[r²SCAN+rVV10] H-passivated Ge(100)-2×1 with each dimer atom bonded to one H, AsH3 adsorbed, surface cell area 1.28 nm² (remark: not checked against measurements): non-dissociative adsorption energy (negative if bound) = -0.22 eV
[transition-state theory on rev-vdW-DF2//r²SCAN+rVV10] bare (111) face of copper, reaction Ru(tmm)(CO)3 → Ru(CO)3* + tmm* (Ru(tmm)(CO)3 = tricarbonyl(trimethylenemethane)ruthenium) at a full inhibitor layer of butanoic acid (bound by nPrCOOH → C4H7O2* + ½ H2; 6.1 per nm²), lateral cell area 1.48 nm², under 10 Pa of gas (remark: not checked against measurements; a surface atom is drawn up, over an unknown barrier; from a constrained structure, not a true saddle; its electronic state is in doubt; the inhibitors move aside, over an unknown barrier; with estimated vibrations): Arrhenius activation energy of the reaction from the adsorbed state at 250 °C = 3.53 eV, decadic logarithm of the rate coefficient in s⁻¹ for reaction out of the adsorbed state at 250 °C = -20.7, log10 of the probability of reaction per gas-surface collision at 250 °C = -36.2
[r²SCAN+rVV10] TiN(111), with a full layer of NH in the places of the next N, bis(cyclopentadienyl)ruthenium adsorbed, 0.93 nm² cell: minimum C(molecule)–H(surface) distance = 2.50 angstrom, q_Bader of the adsorbed molecule = -0.01 e
[transition-state theory on HSE06-D3(BJ)//r²SCAN+rVV10] amorphous HfO2 surface with an OH density of 6.7 nm⁻², reaction C6H5FN* + H* → FC6H4NH2 at a full inhibitor layer of FC6H4NH2 (bound by FC6H4NH2 + OH* → C6H5NF* + H2O; 3.3 per nm²), surface cell area 1.19 nm² (remark: r2SCAN+rVV10 missed its lab check on layers' densities and losses; one patch of a glass that a learned potential made; with estimated vibrations): log10 of the net turnover frequency in s⁻¹ at 150 °C, neglecting competing reactions = -2.1, log10 of the net turnover frequency in s⁻¹ at 250 °C, neglecting competing reactions = 1.7, log10 of the net turnover frequency in s⁻¹ at 350 °C, neglecting competing reactions = 4.1, log10 of the net turnover frequency in s⁻¹ at 450 °C, neglecting competing reactions = 5.5
[transition-state theory on optB88-vdW//r²SCAN+rVV10] amorphous Al2O3 surface with an OH density of 7.2 nm⁻², reaction C6H15Si* + H2 → C6H16Si + H* at a full inhibitor layer of butyl(dimethylamino)dimethylsilane (bound by SiMe2(nBu)(NMe2) + H* → SiC6H15* + C2H7N; 2.7 per nm²), lateral cell area 1.11 nm², under 10 Pa of gas (remark: r2SCAN+rVV10 missed its lab check on layers' densities and losses; one patch of a glass that a learned potential made; the slab has a lower form; with estimated vibrations): decadic logarithm of the rate coefficient in s⁻¹ for reaction out of the adsorbed state at 250 °C = -11.0
[rev-vdW-DF2//r²SCAN+rVV10] non-crystalline SiO2 with an areal fluorine density of 4.1 atoms nm⁻², reaction Ru(PhEt)(Et-chd) → Ru(PhEt)* + Et-chd (Ru(PhEt)(Et-chd) = (1-ethyl-1,4-cyclohexadiene)(ethylbenzene)ruthenium), surface cell area 1.45 nm² (remark: r2SCAN+rVV10 missed its lab check on barriers; a higher saddle may lie on the way; a lower path may exist; a structure isn't fully relaxed; an unconfirmed saddle; crowded by its periodic images; one patch of a glass that a learned potential made; the slab has a lower form): activation barrier from the adsorbed state = 2.02 eV
[transition-state theory on r²SCAN+rVV10] bare (110) face of tungsten, reaction [C5H7O2]* + WF6 → F* + [C5H7O2]WF5* at a full inhibitor layer of acetylacetone (enol) (bound by Hacac → C5H7O2* + ½ H2; 2.7 per nm²), lateral cell area 1.48 nm², under 10 Pa of gas (remark: not checked against measurements; with estimated vibrations): decadic logarithm of the reverse reaction rate constant, k in s⁻¹, at 400 °C = 6.2
[transition-state theory on r²SCAN+rVV10] disordered RuO2 layer on Ru(0001), with 3.8 OH per nm² (a model of ruthenium's native oxide), reaction O-H* + RuCp2 → O-Ru(C5H5)* + CpH (RuCp2 = bis(cyclopentadienyl)ruthenium), 1.57 nm² cell, gas at 10 Pa (remark: not checked against measurements; one patch of a glass that a learned potential made): Arrhenius desorption energy E_des of the gaseous product, T = 250 °C = 1.34 eV, log₁₀ of the Arrhenius prefactor for desorption of the gaseous reaction product, in s⁻¹, at 250 °C = 18.7, log10 of the rate coefficient for desorption of the gaseous product in s⁻¹ at 250 °C = 5.7
[ωB97M-V//r²SCAN+rVV10] amorphous Ta2O5 with 4.7 OH per nm² after the reaction O-H* + Ru(EtCp)(NC4H4) → O-Ru(EtCp)* + pyrrole, reaction Ru(EtCp)* + H2 → RuH* + EtCpH, surface cell area 1.27 nm² (remark: not checked against measurements; a lower path may exist; one patch of a glass that a learned potential made; the slab has a lower form): activation barrier from the adsorbed state = 1.65 eV, ΔETS (vs. separated reactants) = 1.20 eV
[transition-state theory on optB88-vdW//r²SCAN+rVV10] bare (0001) face of ruthenium, (tert-butylimido)tris(dimethylamido)tantalum adsorbed on a full inhibitor layer of butanethiol (bound by BuSH → C4H9S* + ½ H2; 5.7 per nm²), less one molecule per cell,, lateral cell area 1.57 nm², under 10 Pa of gas (remark: not checked against measurements; with estimated vibrations): log10 of the equilibrium fractional coverage by the intact molecule at 250 °C, ignoring reactions = -6.9
[transition-state theory on HSE06-D3(BJ)//r²SCAN+rVV10] hydroxylated m-ZrO2(-111) surface (4.5 bridging OH/nm²), reaction Zr(NMe2)4 → Zr(NMe2)3* + NMe2* (Zr(NMe2)4 = tetrakis(dimethylamido)zirconium) at a full inhibitor layer of aniline (bound by aniline + OH* → C6H6N* + H2O; 2.3 per nm²), less one molecule per cell,, lateral cell area 1.33 nm², under 10 Pa of gas (remark: not checked against measurements; other bonds change too; the product can fall back, so it assumes a further step that takes 1 s; with estimated vibrations): log10 of the net turnover frequency in s⁻¹ at 150 °C, neglecting competing reactions = 4.2, log10 of the net turnover frequency in s⁻¹ at 250 °C, neglecting competing reactions = 3.9, log10 of the net turnover frequency in s⁻¹ at 350 °C, neglecting competing reactions = 0.7
[optB88-vdW//r²SCAN+rVV10] bare NiAl(110) slab, reaction Hf(NEtMe)4 → C12H31HfN4* + H* (by C-H scission; Hf(NEtMe)4 = tetrakis(ethylmethylamido)hafnium), surface cell area 0.92 nm² (remark: r2SCAN+rVV10 missed its lab check on barriers; crowded by its periodic images): activation barrier from the adsorbed state = 0.92 eV, ΔETS (vs. separated reactants) = -1.35 eV